Formula & Symmetry & System & Theory & Remark & Result & experiment \\
\hline
intermetallic IrBi2 & P31m & - & r²SCAN & - & B0 43 GPa & - \\
(NH4)6K3Mg7Ru2F27 & P-3 & (01-11) surface & r²SCAN & perhaps lowered by a distortion & surface energy γ 0.89 J m⁻² & - \\
niobium gallium silicide NbGaSi & Fdd2 & - & r²SCAN & - & B0 159 GPa & - \\
β-PdBi & - & (111)-oriented surface & r²SCAN & - & surface energy γ 0.57 J m⁻² & - \\
indium gallium nitride InGaN2 & I-42d & - & r²SCAN & - & ρ_calc 6.62 g/cm^3; cohesive energy 4.05 eV per atom & - \\
Rb2Hg2PdI8 & C2/m & - & r2SCAN+rVV10 & - & modulus of rigidity 6 GPa; Young's modulus 16 GPa & - \\
zirconium titanium oxide ZrTi3O8 & C222 & - & r²SCAN & - & magnetic moment per atom 0.00 Bohr magnetons per atom & - \\
Mo6Tc3Tl & P4/nmm & - & r2SCAN+rVV10 & - & ρ_calc 11.03 g/cm^3; ΔE vs. competing phases 102 meV atom⁻¹; cohesive energy 5.73 eV per atom; DOS at the Fermi level 0.81 per eV per atom & - \\
Gd3Al5O12 & Ia-3d & - & HSE & - & theoretical bandgap 6.00 eV & optical gap = 5.87 eV (garnet, UV/vis absorption) \\
silver niobium selenide AgNb2Se4 & Cmce & - & r²SCAN & - & formation enthalpy -0.85 eV per atom & - \\
intermetallic Sc3WRu4 & P4/mmm & (421)-oriented surface & r²SCAN & - & work function 3.61 eV & - \\
titanium triselenide (TiSe3) & P21/m & - & rev-vdW-DF2 & - & theoretical bandgap 0.00 eV & - \\
magnesium manganese oxide Mg5Mn2O8 & Immm & (100)-oriented surface & r2SCAN+U & - & surface energy γ 2.57 J m⁻² & - \\
Nb3WCrSiB2 & Fmm2 & - & LDA & - & magnetic moment per atom 0.00 Bohr magnetons per atom & - \\
Mn5CoN2 & Cmmm & (010) surface & r²SCAN & - & work function 3.74 eV & - \\
CsPr3Ru4Ir4Sn2Si6 & P-4m2 & - & r²SCAN & - & mean specific surface energy of the Wulff polyhedron 0.68 J m⁻²; Wulff area fraction of the main facet family 72 %; ECS flatness 5.25; elongation of the equilibrium morphology 1; sphericity (Wulff construction) 0.61; nanoparticle formation energy (size 5 nm) -0.645 eV per atom & - \\
hafnium tantalum nitride Hf7Ta2N9 & Fm-3m & neutral nitrogen vacancy (VN) & r²SCAN & - & change in net magnetic moment per vacancy 0.00 μ_B & - \\
Mg4Zn2As2Te3 & P63/mmc & neutral tellurium vacancy (VTe) & r2SCAN+rVV10 & - & change in net magnetic moment per vacancy 0.00 μ_B & - \\
La3In2Ga3O12 & Ia-3d & - & HSE & - & theoretical bandgap 4.55 eV & - \\
intermetallic CoIr3Ga4 & Im-3m & - & r²SCAN & the magnetic order is undecided & magnetic moment per atom 0.08 Bohr magnetons per atom & - \\
Ca3Ru4Ge4 & I-43m & - & r²SCAN & - & average formation energy E_f for a vacancy set 1.91 eV & - \\
Ba3NTe & P63/mmc & (11-21)-oriented surface & r²SCAN & - & surface energy γ 0.14 J m⁻² & - \\
Cs2MgP2S6 & P21/c & - & r²SCAN & - & electronic dielectric permittivity εel (r2SCAN meta-GGA) 3.83 & - \\
ilmenite-type calcium tin oxide & - & neutral oxygen vacancy (VO) & r²SCAN & - & change in net magnetic moment per vacancy 0.00 μ_B & - \\
WAs6O12 & R-3 & - & r²SCAN & - & formation enthalpy -1.38 eV per atom & - \\
bismuth magnesium aluminum telluride BiMg3Al5Te9 & Pm & - & HSE & - & theoretical smallest direct band-gap energy Eg,dir 1.31 eV; bandgap calculated with spin–orbit coupling (SOC) 1.04 eV & - \\
calcium tantalum nitride Ca2TaN3 & C2/c & - & r²SCAN & - & theoretical bandgap 2.91 eV & - \\
zirconium tin boride Zr3Sn2B4 & P-3m1 & - & r2SCAN, for its lowest face & - & surface energy γ 0.61 J m⁻²; WF 4.90 eV & - \\
magnesium beryllium sulfide MgBeS2 & I-42d & - & DD-r2SCANH & - & bandgap difference (lowest direct − fundamental, DD-r2SCANH) 0.00 eV & - \\
Ca3Pr4C2Br10 & P-1 & - & r2SCAN+rVV10 & - & B0 26 GPa & - \\
SiAsS & P2221 & - & HSE06+D3 & - & magnetic moment per atom 0.00 Bohr magnetons per atom & - \\
hafnium nitride Hf6N5 & C2/m & - & r²SCAN & - & mean atomic volume 12.6 Å3/atom & - \\